Computed values

MgRuIrGe(110) (space group F$\bar{4}$3m), 8.5 Å film
functional: WC
remark: doubtful: it includes the strain energy of another functional's geometry
surface energy σ: 1.81 J/m^2